RPBE//rev-vdW-DF2 run on reaction Mo(CH2CHCH2)Cp(CO)2* + H* → MoCp(CO)2* + CH3CHCH2* on Mo(321) (remark: the saddle is only one stage's, and another may be higher; a lower path, on which other bonds change too, may exist; the barrier may be far too high, as the path may not begin at the reactant's lowest pose; DFT didn't follow the whole path) finished: activation barrier from the separately adsorbed reactants = 1.39 eV
r2SCAN run on amorphous InGaZnO4 (a-InGaZnO4), In atom (bonded to 7 O; 3.87 Å from the defect) at an O vacancy holding one H (charge -1; as H on metal; the missing O was bonded to 2 In and 1 Zn; nearest metals In at 2.0 Å, In at 2.1 Å, Zn at 2.4 Å, Ga at 2.8 Å and Ga at 2.9 Å) (remark: such values missed their lab check, which had only other elements; a learned potential made the glass; metals trap two of the electrons, and in HSE06 such forms are almost never as stable as charge +1) finished: quadrupole coupling C_Q of ¹¹⁵In = 269 MHz, field-gradient asymmetry η = 0.68
B2GP-PLYP-D3(BJ)//ωB97X-D3(BJ) run on gaseous Hf(CF3)Cl3, name: trichloro(trifluoromethyl)hafnium (remark: not checked against measurements) finished: vertical ionization energy = 11.32 eV, adiabatic ionization energy (the cation is rearranged) = 9.80 eV, vertical electron affinity = 0.98 eV, adiabatic electron affinity = 1.50 eV, anion vertical detachment energy = 2.42 eV
r2SCAN+rVV10 run on otherwise unpassivated GaN(10-10) surface, reaction C2H5* + H* → C2H6(g) (recombinative desorption) at two bonded surface atoms (Ga-C2H5 and N-H), 1.32 nm² cell finished: C-H distance at the transition state (a bond that the reaction forms) = 1.38 Å, Ga-C distance at the transition state (a bond that the reaction breaks) = 2.20 Å, N-H distance at the transition state (a bond that the reaction breaks) = 1.46 Å, lower bound on the transition state's imaginary frequency = 1513 cm-1
r2SCAN+rVV10 run on Mn-doped monoclinic Hf0.5Zr0.5O2 (P21/c) with Mn on 9.38% of cation sites and charge-compensating vacancies on 4.69% of O sites, stress-free, one quasi-random Zr15Hf14Mn3O61 cell finished: effective coordination number of Mn = 5.7, mean bond length of Mn = 2.161 Å, effective coordination number of Hf = 6.5, mean bond length of Hf = 2.113 Å, effective coordination number of Zr = 6.5, mean bond length of Zr = 2.135 Å
r2SCAN+rVV10//rev-vdW-DF2 run on MoF3 adsorbed on Mo/Si-terminated tetragonal MoSi2(110) (remark: the same calculation in rev-vdW-DF2 missed its lab check) finished: adsorption energy (negative if bound) = -4.10 eV, formation energy (against Mo(s), HF(g) and H2(g)) = -2.97 eV
transition-state theory on rev-vdW-DF2//r2SCAN+rVV10 run on a-Si3N4 with an areal density of 4.3 per nm² for NH2 and 4.3 per nm² for NH, reaction [C5H7O2]* + HfCpCl3 → Cl* + [C5H7O2]Hf(C5H5)Cl2 (HfCpCl3 = trichloro(cyclopentadienyl)hafnium) at a full inhibitor layer of acetylacetone (enol) (bound by Hacac + NH2* → C5H7O2* + NH3; 3.4 per nm²), 1.16 nm² cell, gas at 10 Pa (remark: not checked against measurements; from a constrained structure, not a true saddle; its edge-sharing tetrahedra may be unusually reactive; one patch of a glass that a learned potential made; the final products' energy is unknown; the slab has a lower form; with estimated vibrations) finished: log10 of the net rate per site in s⁻¹, ignoring competing reactions (150 °C) = -44.3, log10 of the net rate per site in s⁻¹, ignoring competing reactions (250 °C) = -36.5, log10 of the net rate per site in s⁻¹, ignoring competing reactions (350 °C) = -31.3
RPBE//r2SCAN+rVV10 run on In2O3(111) (bixbyite, Ia-3, fluorinated surface, 3.4 F/nm²), reaction In* + F* + HNMe2(g) → In(NMe2)* + HF(g) at a top In atom (originally bonded to 3 O and 3 F), 1.78 nm² cell (remark: not checked against measurements) finished: reaction energy of the ligand's uptake = 1.32 eV